{"formula": "GaSb(110) (clean surface)", "case": "etch step *GaCl + HCl(g) → *GaCl-Cl + H (on 1 Sb) (HCl splitting its H-Cl bond; once the site has reacted with 1 HCl), computational cell spanning 1.58 nm² in the surface plane", "xc": "HSE06-D3(BJ)//r2SCAN+rVV10", "remark": "its k-points omit Γ, so the gap may be too wide", "calculated gap of the thin slab with its surface states (before the step) [eV]": 1.66, "highest occupied level of the slab (before the step, relative to vacuum) [eV]": -5.45, "lowest unoccupied level of the slab (before the step, relative to vacuum) [eV]": -3.78}
{"formula": "gaseous GaFCl2", "case": "name: dichlorofluorogallium", "xc": "binary-encounter-Bethe (BEB) theory on G0W0 levels//ωB97X-D3(BJ)", "remark": "not checked against measurements", "total electron-impact ionization cross section at 15 eV [Å²]": 0.777, "total electron-impact ionization cross section at 20 eV [Å²]": 3.00, "total electron-impact ionization cross section at 30 eV [Å²]": 6.09, "total electron-impact ionization cross section at 50 eV [Å²]": 8.86, "total electron-impact ionization cross section at 70 eV [Å²]": 9.65, "total electron-impact ionization cross section at 100 eV [Å²]": 9.67}
{"formula": "a 5-atom Ag cluster on bare CoSi2(111), ending in a Si-Co-Si trilayer", "case": "unreacted with the surface", "xc": "r2SCAN+rVV10", "remark": "this method missed its lab check", "energy of the heaped or upright form less the flat-lying form [eV]": 0.61}
{"formula": "isolated Pt adatom at the B-type step (triangular microfacet) on Hf(0001)", "xc": "DFT (PBEsol)", "energy at the step's foot relative to the terrace [eV]": -0.418}
{"formula": "rutile germanium dioxide", "case": "rhodium on the germanium site, charge +1, spin 1, about D2h symmetry, nucleus: O with 3 Ge at 1.88 to 1.91 Å, 3.45 Å from the atom with the most spin, mean of 4 alike", "xc": "HSE06 hybrid DFT", "principal ¹⁷O hyperfine value (smallest in size) [MHz]": -0.70, "principal ¹⁷O hyperfine value (middle in size) [MHz]": -1.58, "principal ¹⁷O hyperfine value (largest in size) [MHz]": -2.87, "core-polarization part of the isotropic ¹⁷O hyperfine coupling [MHz]": 0.51}
{"formula": "amorphous In-Ga oxide (In:Ga = 2:1)", "case": "In atom (bonded to 6 O; 3.12 Å from the defect) at interstitial H (charge +1; as a hydroxyl; nearest metals Ga at 2.6 Å, In at 2.7 Å, In at 2.8 Å, In at 2.8 Å and Ga at 3.1 Å)", "xc": "HSE06 on r2SCAN geometries", "remark": "such values missed their lab check, which had only other elements; a learned potential made the glass", "quadrupole coupling C_Q of ¹¹⁵In [MHz]": -235}
{"formula": "Ti(0001) (clean surface)", "case": "Cl atom (bonded to 3 Ti of the surface; one of 2 alike) of reacted HfCl4 (split into Cl2Hf (on Ti) and 2 × Cl (on Ti)), adsorption density 0.84 nm⁻²", "xc": "PBEsol ΔSCF on r2SCAN+rVV10 geometries", "remark": "not checked against measurements; other products may be lower", "core-level Cl 2p3/2 binding-energy shift (relative to Cl bonded to Hf in gaseous HfCl4, after adding the adsorbate-free surface's work function) [eV]": -2.03}
{"formula": "glassy Ga2O3", "case": "Ga atom (bonded to 4 O; to 5 O without the defect; 2.23 Å from the defect) at an O vacancy (charge +2; the missing O was bonded to 3 Ga; nearest metals Ga at 2.1 Å, Ga at 2.1 Å, Ga at 2.2 Å, Ga at 3.1 Å and Ga at 3.1 Å)", "xc": "LAK on r2SCAN geometries", "remark": "such values missed their lab check; a learned potential made the glass", "quadrupole coupling C_Q of ⁷¹Ga [MHz]": 18.6}
{"formula": "atomic I adsorbed on Co/Si-terminated CoSi(100) precovered with 6.0 I per nm²", "case": "1.17 nm² cell", "xc": "rev-vdW-DF2", "remark": "this method missed its lab check on clean surfaces", "adsorption energy (negative if bound) [eV]": -1.41, "change in adsorption energy from the clean surface (positive if weaker) [eV]": 1.30}
{"formula": "GaF3(01-12) at its sixfold site", "case": "reaction Ga* + F* + HNMe2(g) → Ga(NMe2)* + HF(g) at a top Ga atom (originally bonded to 6 F), 2.01 nm² cell", "xc": "rev-vdW-DF2//r2SCAN+rVV10", "remark": "not checked against measurements; a state may be metastable", "reaction energy of the ligand's uptake [eV]": 0.15}
{"formula": "antipolar orthorhombic HfO2 (Pbca) with 6.25% of the cations replaced by Y and 3.12% of the anions by H", "case": "stress-free, Hf30Y2O62H2 SQS supercell, one configuration", "xc": "r2SCAN meta-GGA", "remark": "not checked against measurements", "shortest edge of the pseudocubic cell [Å]": 5.020, "middle edge of the pseudocubic cell [Å]": 5.083, "longest edge of the pseudocubic cell [Å]": 5.239}
{"formula": "P-doped 2H-WSe2 (P63/mmc) with 2.08% of Se sites substituted (6.7×10²⁰ cm⁻³)", "case": "bulk layered material, ordered neutral dopants, lattice constants fixed at pristine r2SCAN+rVV10 values, SOC neglected", "xc": "r2SCAN on r2SCAN+rVV10 geometries", "remark": "not checked against measurements", "band velocity relative to the undoped band's (corrected for the array's band folding, at the Fermi surface)": 0.94, "spectral weight kept by the unfolded band (at the Fermi surface) [%]": 77, "share of the band on P (at the Fermi surface) [%]": 6.1, "share of the band on the replaced atom before doping (at the Fermi surface) [%]": 0.5}
{"formula": "homogeneous gas-phase protolytic reaction between SiH3N(CH3)2 and CH3CH2OH producing SiH3OCH2CH3 and HN(CH3)2", "xc": "r2SCAN-D4//ωB97X-D3(BJ)", "remark": "the same calculation in ωB97M-V missed its lab check on activation energies", "activation enthalpy at 298 K (from separated reactants, singlet path) [kJ/mol]": 39.1}
{"formula": "(111) face of copper, initially clean, with 9.1 Cl per nm² added", "case": "one impact of a neutral 50 eV Ar atom, perpendicular incidence, target point 0.1 Å from the highest Cu, line 1.83 Å from Cl lying 1.6 Å above the top and 1.97 Å from Cl lying 1.6 Å above the top, substrate at 0 K", "xc": "PBEsol molecular dynamics", "remark": "not checked against measurements; one trajectory, not a mean", "kinetic energy of the reflected Ar [eV]": 1.68, "share of its energy that the reflected Ar keeps [%]": 3.4}
{"formula": "indium gallium oxide (amorphous, 1 In per 2 Ga)", "case": "O atom (bonded to 3 In and 1 Ga; 3.68 Å from the defect) at an O vacancy holding two H (charge +2; as one H on metal and a hydroxyl; the missing O was bonded to 3 Ga; nearest metals Ga at 1.8 Å, Ga at 2.3 Å, Ga at 2.7 Å, Ga at 3.0 Å and Ga at 3.0 Å)", "xc": "r2SCAN meta-GGA", "remark": "not checked against measurements; a learned potential made the glass; without the cell's charged background, about 0.2 eV higher per unit of positive charge; with the core hole its sign may differ", "initial-state O 1s binding-energy shift (relative to its element's mean in the defect-free film) [eV]": 0.11, "initial-state O 1s binding-energy shift (relative to the same atom without the defect) [eV]": 0.07}
{"formula": "Mo diffusing along the Σ11 (113)[1-10] STGB of fcc Rh", "xc": "DFT (PBEsol)", "remark": "the same calculation in r2SCAN missed its lab check", "segregation energy from its most stable site in bulk Rh (negative if bound) [eV]": -0.01}